[DFT-PBEsol] Sn2Si3 (Cm), (001)-plane biaxial strain: +2%: lowest zone-center optical phonon frequency (negative if imaginary) = 61.16 cm-1
[DFT-PBE] Li3SbNi2O6 (C2/c): m_e* = 0.60 m_e